{"compound": "Si2V", "space_group": "P6_222, no. 180", "system": "vacancies created by randomly removing Si atoms, defect-to-lattice-site ratio 3.2:100, corresponding to 5% of the silicon positions", "method": "PBEsol", "Fermi-level DOS per atom [states/(eV atom)]": 0.49}
{"compound": "NbSi2", "space_group": "P6222", "system": "randomly placed Nb vacancies, 12.2 per 100 lattice sites, or 37% of the Nb sites", "method": "PBEsol", "Fermi-level DOS per atom [states/(eV atom)]": 0.37}
{"compound": "CoAl", "space_group": "Pm-3m", "system": "free-standing 2.99 nm thick (110) film, 15 atomic layers", "method": "r2SCAN on rescaled PBEsol geometries", "Fermi-level DOS per atom [states/(eV atom)]": 0.333}
{"compound": "Al3Sc", "space_group": "Pm-3m, no. 221", "system": "freestanding 1.84-nm-thick (100)-oriented thin film, 9 atomic layers, symmetric Al termination", "method": "RPBE on rescaled r2SCAN geometries", "Fermi-level DOS per atom [states/(eV atom)]": 0.265}
{"compound": "Ni2Si", "space_group": "Pnma, no. 62", "system": "random distribution of interstitial oxygen, concentration of 12.0 per 100 host sites", "method": "PBEsol", "remark": "a cell changed shape, which a film might not allow; not fully relaxed", "Fermi-level DOS per atom [states/(eV atom)]": 0.39}
{"compound": "NbAs", "space_group": "I41md", "system": "free-standing 2.36 nm thick (001) film, 16 atomic layers, unlike faces with the top one Nb-terminated", "method": "PBEsol on rescaled r2SCAN geometries", "Fermi-level DOS per atom [states/(eV atom)]": 0.361}
{"compound": "WSi2", "space_group": "I4/mmm", "system": "free-standing 1.78 nm thick (101) film, 18 atomic layers, both faces Si-terminated and cut 0.99 Å above the next W layer", "method": "PBEsol on rescaled r2SCAN geometries", "Fermi-level DOS per atom [states/(eV atom)]": 0.405}
{"compound": "TaC", "space_group": "Fm-3m", "system": "randomly placed C vacancies, 5.8 per 100 lattice sites, or 12% of the C sites", "method": "PBEsol", "Fermi-level DOS per atom [states/(eV atom)]": 0.31}
{"compound": "Au", "space_group": "Fm-3m", "system": "free-standing 1.52 nm diameter [110] nanowire, 30 atoms per repeat", "method": "PBEsol on rescaled r2SCAN geometries", "Fermi-level DOS per atom [states/(eV atom)]": 0.287}
{"compound": "ZrN", "space_group": "Fm-3m", "system": "randomly placed H atoms on N sites, 5.8 per 100 lattice sites, or 12% of the N sites", "method": "r2SCAN on PBEsol geometries", "Fermi-level DOS per atom [states/(eV atom)]": 0.32}
{"compound": "SiTa2", "space_group": "I4/mcm, no. 140", "system": "vacancies created by randomly removing Ta atoms, defect-to-lattice-site ratio 6.2:100, corresponding to 9% of the tantalum positions", "method": "LDA on PBEsol geometries", "Fermi-level DOS per atom [states/(eV atom)]": 0.59}
{"compound": "AlRu", "space_group": "Pm-3m, no. 221", "system": "randomly distributed substitutional Ru on Al sites, defect-to-lattice-site ratio 11.8:100, corresponding to 24% of the aluminum positions", "method": "r2SCAN on PBEsol geometries", "remark": "run without spin, though such a defect may be magnetic", "Fermi-level DOS per atom [states/(eV atom)]": 0.73}
{"compound": "a-PdSi", "system": "liquid-quenched", "method": "r2SCAN on PBEsol geometries", "remark": "a learned potential made the glass", "g(EF) [states/(eV atom)]": 0.31, "energy above the Pnma crystal [eV/atom]": 0.186}
{"compound": "Al6Re", "space_group": "Cmcm, no. 63", "system": "vacancies created by randomly removing Al atoms, defect-to-lattice-site ratio 6.1:100, corresponding to 7% of the aluminum positions", "method": "PBEsol", "remark": "the perfect host distorts too; many defects may have changed form on relaxing; not fully relaxed", "Fermi-level DOS per atom [states/(eV atom)]": 0.36}
{"compound": "Al2Au", "space_group": "Fm-3m, no. 225", "system": "anti-site disordering, long-range order parameter S = 0.74, with 1 fully ordered and 0 fully disordered", "method": "r2SCAN on PBEsol geometries", "Fermi-level DOS per atom [states/(eV atom)]": 0.29, "per-atom energy increase over the pristine crystal [eV atom⁻¹]": 0.146}
{"compound": "IrAl", "space_group": "Pm-3m", "system": "free-standing 1.06 nm thick (110) film, 5 atomic layers, with 7.9 N atoms/nm² adsorbed in an ordered layer on the top face", "method": "PBEsol on rescaled r2SCAN geometries", "electronic density of states D(EF) per atom of the conducting material [states/(eV atom)]": 0.358}
{"compound": "CoSi", "space_group": "P213", "system": "free-standing 1.24 nm thick (110) film, 24 atomic layers, both faces Si-terminated and cut 0.58 Å above the next Co/Si layer", "method": "PBEsol on rescaled r2SCAN geometries", "remark": "functionals differ widely on its moments", "Fermi-level DOS per atom [states/(eV atom)]": 0.592}
{"compound": "Ir", "space_group": "Fm-3m, no. 225", "system": "freestanding 1.11-nm-thick (111)-oriented thin film, 5-atomic-layer slab, ordered N adsorption on the top side at a coverage of 7.8 × 10¹⁴ atoms/cm²", "method": "r²SCAN", "remark": "the adsorbed layer is unstable against desorbing as molecules", "electronic density of states D(EF) per atom of the conducting material [states/(eV atom)]": 1.17}
{"compound": "Rh", "space_group": "Fm-3m, no. 225", "system": "freestanding 2.28-nm-thick (100)-oriented thin film, 12 ML thick", "method": "RPBE on rescaled r2SCAN geometries", "Fermi-level DOS per atom [states/(eV atom)]": 1.57}
{"compound": "NiSi2", "space_group": "Fm-3m, no. 225", "system": "randomly distributed substitutional B on Si sites, defect-to-lattice-site ratio 12.1:100, corresponding to 18% of the silicon positions", "method": "LDA on PBEsol geometries", "Fermi-level DOS per atom [states/(eV atom)]": 0.23}
{"compound": "CW", "space_group": "P-6m2, no. 187", "system": "freestanding 0.43-nm-thick (0001)-oriented thin film, 3 atomic layers, symmetric W termination", "method": "RPBE on rescaled r2SCAN geometries", "Fermi-level DOS per atom [states/(eV atom)]": 0.245}
{"compound": "a-ZrSi", "system": "liquid-quenched", "method": "r2SCAN on PBEsol geometries", "remark": "a learned potential made the glass", "g(EF) [states/(eV atom)]": 0.49, "energy above the Cmcm crystal [eV/atom]": 0.348}
{"compound": "MoP", "space_group": "P-6m2, no. 187", "system": "freestanding 1.12-nm-thick (10-10)-oriented thin film, asymmetric slab of 8 atomic layers, ordered N adlayer (9.7 atoms/nm²) on the P-terminated top surface", "method": "PBEsol on rescaled r2SCAN geometries", "electronic density of states D(EF) per atom of the conducting material [states/(eV atom)]": 0.450}
{"compound": "Co", "space_group": "Fm-3m, no. 225", "system": "free-standing [100] NW (diameter 0.48 nm), 6 atoms/cell", "method": "PBEsol", "Fermi-level DOS per atom [states/(eV atom)]": 1.18}
{"compound": "NW2", "space_group": "I4_1/amd, no. 141", "system": "randomly distributed substitutional O on N sites, defect-to-lattice-site ratio 6.2:100, corresponding to 19% of the nitrogen positions", "method": "LDA on PBEsol geometries", "Fermi-level DOS per atom [states/(eV atom)]": 0.58}
{"compound": "RuSi", "space_group": "Pm-3m, no. 221", "system": "random distribution of interstitial oxygen, concentration of 2.8 per 100 host sites", "method": "LDA on PBEsol geometries", "Fermi-level DOS per atom [states/(eV atom)]": 0.19}
{"compound": "NbP", "space_group": "I4_1md, no. 109", "system": "free-standing [100] NW (diameter 0.99 nm), 16 atoms/cell, cell formula Nb8P8", "method": "r²SCAN", "remark": "magnetic here, unlike the bulk, perhaps spuriously", "Fermi-level DOS per atom [states/(eV atom)]": 0.391}
{"compound": "Pt", "space_group": "Fm-3m", "system": "free-standing 0.44 nm diameter [111] nanowire, 7 atoms per repeat", "method": "PBEsol", "Fermi-level DOS per atom [states/(eV atom)]": 2.15}
{"compound": "Os", "space_group": "P6_3/mmc, no. 194", "system": "free-standing [2-1-10] NW (diameter 1.23 nm), 23 atoms/cell", "method": "r²SCAN", "remark": "magnetic here, unlike the bulk, perhaps spuriously; functionals differ widely on its moments; its moments gain little, and may vanish with more k-points", "Fermi-level DOS per atom [states/(eV atom)]": 0.923}
{"compound": "Al3Nb", "space_group": "I4/mmm", "system": "randomly placed Nb vacancies, D022 structure, 6.2 per 100 lattice sites, or 25% of the Nb sites", "method": "LDA on PBEsol geometries", "Fermi-level DOS per atom [states/(eV atom)]": 0.28}
{"compound": "Ru", "space_group": "P6_3/mmc, no. 194", "system": "random distribution of interstitial carbon, concentration of 3.1 per 100 host sites", "method": "PBEsol", "Fermi-level DOS per atom [states/(eV atom)]": 0.82}
{"compound": "PtSi", "space_group": "Pnma, no. 62", "system": "free-standing [010] NW (diameter 0.86 nm), 14 atoms/cell, cell formula Pt7Si7", "method": "r²SCAN", "remark": "partly reconstructed from the ideal cut", "Fermi-level DOS per atom [states/(eV atom)]": 0.391}